| Compound | Space group | Functional | Formation energy per atom [eV atom⁻¹] |
|---|---|---|---|
| C18H18N4O4 | P-1 | r2SCAN+rVV10 | -0.06 |
| RbGe | P-43n | DFT-r2SCAN | -0.28 |